Calculated properties

Calculations on hexagonal zirconium rhenium aluminum silicide (Zr3ReAl3Si2) in P-62m (+3% uniaxial strain along [0001], other dimensions held) with r2SCAN yield a mean distance to the nearest neighbour of 2.668 Å, a shortest distance from Si to its first shell of neighbours of 2.585 Å and a longest distance from Si to its first shell of neighbours of 2.890 Å.
Calculations on orthorhombic Cd3STe2 in Imm2 (on the lattice of Hg3STe2) with PBEsol yield a mean distance to the nearest neighbour of 2.641 Å and a mean distance from the Cd site to its 4 nearest neighbours of 2.735 Å.
Calculations on tetragonal Al-Ag-Cu compound Al3Ag2Cu2 in I4mm (on the lattice of Co3Ag2Cu2) with r2SCAN yield a mean distance to the nearest neighbour of 2.550 Å and a mean distance from the Al site to its first shell of neighbours of 2.626 Å.
Calculations on rhombohedral potassium chromium fluoride (KCrF6) in R-3 (spins 120° spiral) with PBEsol yield a mean distance to the nearest neighbour of 1.905 Å.
With HSE06, we obtain for InSbS2 in C2/m (on the lattice of InSbSe2) a mean distance to the nearest neighbour of 2.536 Å and a mean distance from the S site to its 4 nearest neighbours of 2.787 Å.
Calculations on tetragonal vanadium sulfide (V5S4) in I4/m (+1% uniaxial strain along [001], other dimensions held) with r2SCAN yield a mean distance to the nearest neighbour of 2.345 Å, a shortest distance from V to its first shell of neighbours of 2.327 Å and a longest distance from V to its first shell of neighbours of 2.621 Å.
With PBEsol, we obtain for orthorhombic cadmium copper oxide (CdCu2O3) in Pmmn (on the lattice of SrCu2O3) a mean distance to the nearest neighbour of 2.018 Å and a mean distance from the Cd site to its 8 nearest neighbours of 2.630 Å.
Calculations on monoclinic ordered NaAl0.5Ga0.5Te2 in Pc (on the lattice of Cu2AlGaTe4) with HSE06 yield a mean distance to the nearest neighbour of 2.638 Å and a mean distance from the Na site to its 4 nearest neighbours of 2.962 Å.
Calculations on orthorhombic Ta-Ti-Ir compound TaTiIr10 in Pmmm (+2% biaxial strain in the (001) plane, other dimensions held) with r2SCAN yield a mean distance to the nearest neighbour of 2.736 Å, a shortest distance from Ti to its first shell of neighbours of 2.719 Å and a longest distance from Ti to its first shell of neighbours of 2.793 Å.
With r2SCAN, we obtain for hexagonal titanium cobalt silicide (TiCoSi) in P-62m (+0.75% shear strain between [11-20] and [0001]) a mean distance to the nearest neighbour of 2.396 Å, a shortest distance from Co to its first shell of neighbours of 2.312 Å and a longest distance from Co to its first shell of neighbours of 2.934 Å.
Calculations on SrPb2 in P21/m (on the lattice of SrSb2) with PBEsol yield a mean distance to the nearest neighbour of 3.222 Å and a mean distance from the Pb site to its 2 nearest neighbours of 3.198 Å.
Calculations on hexagonal Ba-Rh-Sn compound BaRh2Sn in P63/mmc (-3% biaxial strain in the (10-10) plane, other dimensions held) with r2SCAN yield a mean distance to the nearest neighbour of 2.772 Å, a shortest distance from Ba to its first shell of neighbours of 3.201 Å and a longest distance from Ba to its first shell of neighbours of 3.201 Å.